First-principles data

| Crystal | System | Functional | Remark | Result |
|---|---|---|---|---|
| a free-standing (001) film of 6 cation layers cut from polar orthorhombic (Pca21) Hf0.5Zr0.5O2 | polar axis c, Hf and Zr in alternate planes, at -1.5% biaxial strain, with 1 × (OH⁻ added on the positive face and H⁺ added on the negative face) per 26 Å² cell | HSE06 on r2SCAN+rVV10 geometries | not checked against measurements; sensitive to the arrangement of H; the k-mesh can miss a band edge | ionisation energy (polarization's positive face) 7.06 eV; ionisation energy (polarization's negative face) 7.46 eV; electron affinity (polarization's positive face) 2.31 eV; electron affinity (polarization's negative face) 2.71 eV; calculated band gap (counting any surface states) 4.75 eV |
| unsupported (010) nanosheet comprising 6 cationic layers of orthorhombic Pca21-HfO2 | polar axis c, 1×2 cell, bare | one-shot HSE06 on r2SCAN+rVV10 orbitals and geometries | not checked against measurements; the k-mesh can miss a band edge | ionisation energy (mean of both faces) 8.18 eV; electron affinity (mean of both faces) 2.69 eV; calculated band gap (counting any surface states) 5.50 eV |
| freestanding (100)-oriented antipolar Pbca ZrO2 thin film with a thickness of 6 cation layers | indexed on a 10.1 × 5.3 × 5.1 Å cell, with 1 H2O taken up on each face per 27 Å² cell | HSE06 on r2SCAN+rVV10 geometries | not checked against measurements; sensitive to the arrangement of H; the k-mesh can miss a band edge | ionisation energy (mean of both faces) 7.65 eV; electron affinity (mean of both faces) 2.24 eV; calculated band gap (counting any surface states) 5.41 eV |